Simulation summary

At the r2SCAN level, the Σ83 (119)[1-10] symmetric tilt grain boundary in diamond-cubic C (remark: from thin grains and few k-points, so it can be tenths of an eV off; a lower structure may exist) shows a highest occupied level relative to the bulk valence band maximum of -0.32 eV and a lowest unoccupied level with respect to the bulk conduction band bottom of -0.26 eV.
According to r2SCAN, the Σ3 (11-1)/(-1-15)[1-10] asymmetric tilt grain boundary in diamond-cubic Si (remark: from thin grains and few k-points, so it can be tenths of an eV off; a lower structure may exist) has a highest occupied level relative to the bulk valence band maximum of -0.14 eV and a lowest unoccupied level with respect to the bulk conduction band bottom of 0.15 eV.